First-principles data

With r²SCAN, we obtain for Cd2Sb2O7 (space group C2/m, no. 12) (remark: without LO-TO splitting) a highest-frequency Γ mode without LO–TO splitting of 856 cm^-1.
Calculations on TiNBr (space group R-3m, no. 166) with r2SCAN+D3(BJ) yield a cell length a of 3.428 Å, a lattice parameter c of 28.39 Å, a calculated density of 4.888 g cm⁻³, an average distance from each atom to its closest neighbor of 2.248 Å and a mean separation ⟨d⟩ between titanium and its 4 closest neighbors of 2.011 Å.
With GGA-PBEsol, we obtain for RbCdLaF6 (space group P312) a bulk modulus K of 22 GPa.
With GGA-PBEsol, we obtain for ScZrRh2 (space group Fm-3m, no. 225) (remark: without LO-TO splitting) a highest-frequency Γ mode without LO–TO splitting of 246 cm^-1.
Calculations on Ba3SrAg4S6 (space group Cm) with r²SCAN yield a formation energy per atom of -1.4 eV per atom.
With r2SCAN+rVV10, we obtain for InS (space group Fmm2) a formation energy per atom of -0.7 eV per atom. In the lab, InS (Pnnm) shows a formation enthalpy of -138.1 kJ/mol (298.15 K).
With HSE, we obtain for WRu2Ag (space group Ama2, no. 40) (lattice fixed to that of WRu2Ir) a calculated VBM–CBM gap of 0.0 eV.
With BLYP, we obtain for CaZnTa2N2O4 (space group I-42m, no. 121) (remark: doubtful) a direction-averaged optical dielectric constant of 8.959 and a n_avg (long-wavelength limit, mean over directions) of 2.993.
Calculations on In4GaAl3Sb8 (space group I-4m2, no. 119) with r²SCAN yield a formation energy per atom of -0.2 eV per atom.
With GGA-PBEsol, we obtain for Na2LiRhH6 (space group P-3m1, no. 164) (under biaxial strain of +1.6% in the (0001) plane) a ΔE vs. the undeformed cell of 1.000 meV per atom and an average of the two in-plane principal stresses (tension taken as positive) of 0.905 GPa.
Calculations on Mg2Ge4Te2SSe3 (space group Cm, no. 8) with PET-OMAD-S (machine-learned potential) yield a Debye temperature (elastic) of 215.9 K.
Calculations on Mg2ScTi3C2Sn2 (space group Fmmm, no. 69) with SevenNet-0 (machine-learned potential) yield a transverse elastic wave velocity in the polycrystal of 3.044 km/s and a Debye temperature (elastic) of 400.6 K.
Calculations on ZrTaNb (space group I4mm, no. 107) with PET-OMat-S (machine-learned potential) yield a formation energy per atom of 0.1 eV per atom.
With WC, we obtain for Cd4Al (space group Immm, no. 71) (lattice fixed to that of Mg4Al) a calculated VBM–CBM gap of 0.0 eV.
With PBEsol+SOC, we obtain for Mg2Mn2SiGe (space group Imma, no. 74) (remark: not the ground state) a net magnetic moment μ of 0.7 μ_B/atom.
With RPA@r2SCAN, we obtain for HfZr2 (space group I4/mmm) a formation energy per atom of 0.1 eV per atom.